When Br2Cl2ORbV (C2) is calculated with WC (remark: doubtful: it includes the strain energy of another functional's geometry), the energy of mixing from RbVOBr4 and RbVOCl4 in the C2 structure is 1.878 meV/atom.